Computed values

PET-OMAD-S+D3(BJ) (machine-learned potential) predicts that Hf₂Se₄BrCl₃ (No. 1) has a formation energy of -1.3 eV per atom.